Simulation summary

tetragonal SrScSb (P4/nmm) by r²SCAN -> out-of-plane (c-axis) ρλ product 44.06 10⁻¹⁶ Ω m²
tetragonal MgCdZn2S4 (I-42m), [110] axis strained uniaxially by +1.5% by PET-OMAD-S+D3(BJ) (machine-learned potential) -> cell volume per atom 20.8 Å³/atom
Ni5SbTe2 (I4/mmm), at 2 GPa by HSE -> theoretical E_gap 0.00 eV
trigonal NbMo2RuN4 (P3m1) by GGA-PBEsol -> lowest q = 0 optical phonon frequency ν_opt (minus sign if imaginary) 94.65 cm^-1, phonon-limited basal-plane resistivity at room temperature 40.85 μΩ cm, e-ph resistivity at room temperature (I ∥ c) 210.7 μΩ cm, total EPC strength λ 1.004, electron mean free path λ (300 K) 2.124 nm
TaAu (P4/nmm) by HSE -> lowest q = 0 optical phonon frequency ν_opt (minus sign if imaginary) 89.18 cm^-1
trigonal B3PAsSb (P3m1), [0001] axis strained uniaxially by +0.8% by GGA-PBEsol -> cell volume per atom 14.4 Å³/atom
trigonal Ba3SrNb2O9 (P-3m1), ε_biax = -3% in the (10-10) plane by HSE -> theoretical minimum direct band gap 4.513 eV, elastic strain energy 15.73 meV per atom, average in-plane normal stress (+ tensile, − compressive) -5.467 GPa
CdGaAsS (R3m), +2% biaxial strain in the (0001) plane by evGW0@PBEsol -> theoretical E_gap 1.27 eV
hR24-WB3 (R-3m) by LDA -> cell volume per atom 8.9 Å³/atom
orthorhombic La2TaNb3Ir4 (C222) by r²SCAN -> near-Fermi-level density of states (DOS, window half-width ≈ 0.2 eV) 0.621 states/eV per atom
rhombohedral TiSnPtS6 (R3), ε_biax = -2.4% in the (0001) plane by r²SCAN+D3(BJ) -> theoretical minimum direct band gap 1.246 eV
tetragonal AgNi2AlO4 (I-42m), ε_biax = +2.4% in the (110) plane by LDA+U (remark: doubtful: the cell isn't fully relaxed) -> magnetic moment 0.50 μB/atom
trigonal Ir2Zn3 (P-3m1) by GGA-PBEsol (remark: doubtful) -> near-Fermi-level density of states (DOS, window half-width ≈ 0.2 eV) 0.557 states/eV per atom
orthorhombic Ge3N2O3 (Cmcm) by PBEsol+U (remark: doubtful: the pseudopotential, basis or grid may have caused an error) -> cell volume per atom 10.9 Å³/atom
monoclinic Cs2TiF4Cl2 (C2/m), ε_biax = +0.8% in the (001) plane by DSH -> theoretical E_gap 8.14 eV
La2In3GaAl4 (Amm2) by HSE -> cell volume per atom 23.3 Å³/atom
K2Ca2BiAs (P4mm) by DD-r²SCANH -> theoretical minimum direct band gap 2.250 eV
monoclinic CaZn2Ge2 (C2/m) by r²SCAN (remark: doubtful) -> ρ(300 K) 62.5 μΩ cm
monoclinic LiSO3F (C2/m) by MS-B86bl -> theoretical E_gap 6.94 eV
tetragonal BaMnCoP2 (I-4m2) by PET-OMat-S (machine-learned potential) (remark: without LO-TO splitting) -> highest Γ-point phonon frequency 405 cm^-1
orthorhombic TiSi3C4 (Amm2), +2.25% strain along [010], no Poisson relaxation by r²SCAN -> elastic strain energy 6.666 meV per atom, longitudinal stress in uniaxial tension (+) or compression (−) 8.543 GPa
rhombohedral ScAuS2 (R3m) by HSE -> crystallographic density D_x 6.147 g/cc, average nearest-neighbor distance 2.463 Å, lattice constant a 3.750 Å, lattice constant c 20.36 Å, shortest distance between gold and a neighbouring atom 2.338 Å
rhombohedral RbAuH2 (R-3m) by r²SCAN -> hole conductivity effective mass (directional harmonic mean) 0.974 m_0
rhombohedral CdGaSbTe (R3m), ε_biax = +2.25% in the (0001) plane by r²SCAN -> cell volume per atom 32.9 Å³/atom